{"formula": "Ba3ZnFe2O9", "sg": "P-3m1", "xc": "r2SCAN+U", "colour CIELAB (L*)": 56, "colour CIELAB (a*)": 2, "colour CIELAB (b*)": -2, "colour CIELAB (C*)": 3}
{"formula": "C14 Laves phase ZrFe2", "xc": "r²SCAN", "colour CIELAB (L*)": 82, "colour CIELAB (a*)": -2, "colour CIELAB (b*)": 6, "colour CIELAB (C*)": 6}
{"formula": "Y2ScAl", "sg": "P4/mmm, tetragonal", "xc": "r²SCAN", "colour CIELAB (L*)": 79, "colour CIELAB (a*)": -1, "colour CIELAB (b*)": 8, "colour CIELAB (C*)": 8}
{"formula": "La12Ru6In", "sg": "Im-3, cubic", "xc": "r²SCAN", "colour CIELAB (L*)": 81, "colour CIELAB (a*)": 2, "colour CIELAB (b*)": 2, "colour CIELAB (C*)": 2}